* Cs4BiO3I (P3m1): the Bethe-Salpeter equation (on r2SCAN's bands) E_b^BSE (lowest singlet exciton) 1.225 eV, first bright exciton energy above S_1 0.000 meV, total oscillator strength f_tot of the first bright exciton 0.48 per nm³, polarization-maximized oscillator strength of the lowest bright excitonic transition 0.7 per nm³, E(S_1) − E(T_1) 565.1 meV
* In3GaP4 (I-42m): r²SCAN r2SCAN electronic dielectric constant 9.71
* Hf(HPO3)2 (P-3): r2SCAN+rVV10 volume per atom 12.2 Å³/atom
* KAsSe2 (Cc): GGA-PBE E_form -0.63 eV per atom
* InAl5Se8 (C2): HSEsol volume per atom 25.2 Å³/atom
* FeCo2Ni (I-4): r²SCAN crystal density 8.75 g/cm3, energy above the convex hull of competing phases 120 meV atom⁻¹, cohesive energy per atom 4.70 eV per atom, total density of states (TDOS) at E_F 0.87 per eV per atom
* MnAu2 (I4/mmm): r²SCAN magnetic moment per atom 1.40 μ_B/atom; vs lab value: saturation moment per atom 1.13 μB (tetragonal, in a saturating field, field-induced ferromagnetic state, fields up to 300 kOe, pulsed-field magnetization)
* La2CuO4 (P6/mmm): r²SCAN site magnetic moment (max.) 0.54 Bohr magnetons, saturation magnetization 0.10 T, Fermi-level spin polarization magnitude 100 %, lowest energy among non-FM spin configurations, referenced to FM 6 meV per magnetic atom; vs lab value: La2CuO4 (orthorhombic, Cmce): ordered moment 0.48 μB (for Cu, 11 K, neutron diffraction)